DFT results

Compound; System; Theory; Quadrupole coupling eQVzz/h of ¹¹⁵In [MHz]; Net spin on the atom (in its Voronoi cell) [electrons]
bixbyite In2O3; technetium replacing indium (Tc_In), charge +1, spin 3/2, on the In site with 6 O at a mean 2.18 Å, about S6 symmetry, nucleus: In with 6 O at 2.12 to 2.27 Å, 3.35 Å from the atom with the most spin, mean of 6 alike; r²SCAN on HSE06 geometries; 139; 0.011